clean Ta(110), ordered monolayer of the thiol C6HF5S (R-SH → RS* + ½ H2, R = pentafluorophenyl), surface density 3.26 molecules per nm², 2 in each cell | rev-vdW-DF2 (remark: not checked against measurements; a ring has leant over, and binds through its carbons) | reaction energy per molecule (from the uncoated surface and the gas, negative if favourable): -3.38 eV | reaction energy per area (from the uncoated surface and the gas, negative if favourable): -11.0 eV/nm²
bare (110) surface of RuO2, ordered monolayer of the carboxylic acid C7H6O2 (R-COOH → RCOO* + H*, R = phenyl, H* on a surface anion), surface density 2.55 molecules per nm², 1 in each cell | rev-vdW-DF2 (remark: not checked against measurements; r2SCAN+rVV10's magnetism here may be an artefact; without spin, though the layer may be magnetic) | reaction energy per molecule (from the uncoated surface and the gas, negative if favourable): -2.89 eV | reaction energy per area (from the uncoated surface and the gas, negative if favourable): -7.4 eV/nm²
clean Rh(111), ordered monolayer of the phosphonic acid C11H23O3P (R-PO(OH)2 → RPO3H* + ½ H2, R = undec-10-enyl), surface density 3.22 molecules per nm², 1 in each cell | BEEF-vdW on rev-vdW-DF2 geometries (remark: not checked against measurements) | reaction energy per molecule (from the uncoated surface and the gas, negative if favourable): -1.74 eV | work function of the uncoated surface: 5.37 eV
bare anatase TiO2(101), ordered monolayer of the carboxylic acid C12H25NO2 (R-COOH → RCOO* + H*, R = 11-aminoundecyl, H* on a surface anion), 3.45 molecules per nm², 2 per cell | BEEF-vdW on rev-vdW-DF2 geometries (remark: not checked against measurements) | reaction energy per molecule (from the uncoated surface and the gas, negative if favourable): -1.77 eV
bare (110) surface of RuAl, ordered monolayer of the carboxylic acid C8H8O2 (R-COOH → RCOO* + ½ H2, R = benzyl), surface density 3.19 molecules per nm², 2 in each cell | optB88-vdW on rev-vdW-DF2 geometries (remark: not checked against measurements; r2SCAN+rVV10's magnetism here may be an artefact; a ring has leant over, and binds through its carbons) | reaction energy per molecule (from the uncoated surface and the gas, negative if favourable): -2.06 eV
bare rutile SnO2(110), ordered monolayer of the phosphonic acid C11H26NO3P (R-PO(OH)2 → RPO3H* + H*, R = 11-aminoundecyl, H* on a surface anion), surface density 3.11 molecules per nm², 2 in each cell | r²SCAN+rVV10 on rev-vdW-DF2 geometries (remark: not checked against measurements; sensitive to the slab's thickness; a proton has passed between the heads, so the equation gives their average form) | reaction energy per molecule (from the uncoated surface and the gas, negative if favourable): -4.65 eV